Computed values

Si: the Si(001) surface with 1 Al and 2 O added, structure a90ff1 by PBEsol -> E − E_start 0.36 eV